Simulation summary

[r2SCAN + SOC] MgP in P42/mnm: valence spin splitting = 0.00 meV, valence spin splitting coefficient α = 0.00 eV Å, conduction spin splitting = 0.00 meV, conduction spin splitting coefficient α = 0.00 eV Å
[r2SCAN + SOC] LiGa(NH2)4 in P2_1: valence spin splitting = 0.00 meV, conduction spin splitting = 0.00 meV
[r2SCAN + SOC] RaGeTeO6 in P-6c2: valence spin splitting = 9 meV, conduction spin splitting = 0.00 meV
[r2SCAN + SOC] alpha-BeBr2: valence spin splitting = 0.00 meV, valence spin splitting coefficient α = 0.00 eV Å, conduction spin splitting = 0.00 meV, conduction spin splitting coefficient α = 0.00 eV Å
[r2SCAN + SOC] MgGa2Se4 in P-42m: valence spin splitting = 0.00 meV, valence spin splitting coefficient α = 0.07 eV Å, conduction spin splitting = 0.00 meV, conduction spin splitting coefficient α = 0.09 eV Å
[r2SCAN + SOC] Li8SiO6 in P6_3cm: valence spin splitting = 0.00 meV, conduction spin splitting = 0.00 meV
[r2SCAN + SOC] LaOSe in Cmce: valence spin splitting = 0.00 meV, valence spin splitting coefficient α = 0.00 eV Å, conduction spin splitting = 0.00 meV, conduction spin splitting coefficient α = 0.00 eV Å
[r2SCAN + SOC] Cs3RbZn2Cl8 in P-3m1: valence spin splitting = 0.00 meV, valence spin splitting coefficient α = 0.00 eV Å, conduction spin splitting = 0.00 meV, conduction spin splitting coefficient α = 0.00 eV Å
[r2SCAN + SOC] C9H9BrO3 in P2_1: valence spin splitting = 0.00 meV, conduction spin splitting = 0.00 meV
[r2SCAN + SOC] Ba3Rh(CN)3 in P6_3/m: valence spin splitting = 0.00 meV, valence spin splitting coefficient α = 0.00 eV Å, conduction spin splitting = 0.00 meV, conduction spin splitting coefficient α = 0.00 eV Å
[r2SCAN + SOC] PbHClF2 in P2_1/m: valence spin splitting = 0.00 meV, valence spin splitting coefficient α = 0.00 eV Å, conduction spin splitting = 0.00 meV, conduction spin splitting coefficient α = 0.00 eV Å
[r2SCAN + SOC] kiddcreekite (Cu6SnWS8): valence spin splitting = 0.00 meV, conduction spin splitting = 0.00 meV
[r2SCAN + SOC] C10H4Br4N2 in P-1: valence spin splitting = 0.00 meV, valence spin splitting coefficient α = 0.00 eV Å, conduction spin splitting = 0.00 meV, conduction spin splitting coefficient α = 0.00 eV Å
[r2SCAN + SOC] C16H14BrNO2S2 in P-1: valence spin splitting = 0.00 meV, valence spin splitting coefficient α = 0.00 eV Å, conduction spin splitting = 0.00 meV, conduction spin splitting coefficient α = 0.00 eV Å
[r2SCAN + SOC] Ca6N2Te3 in R-3c: valence spin splitting = 0.00 meV, valence spin splitting coefficient α = 0.00 eV Å, conduction spin splitting = 0.00 meV, conduction spin splitting coefficient α = 0.00 eV Å
[r2SCAN + SOC] delta-ZnAu2(CN)4 in C2/c: valence spin splitting = 0.00 meV, valence spin splitting coefficient α = 0.00 eV Å, conduction spin splitting = 0.00 meV, conduction spin splitting coefficient α = 0.00 eV Å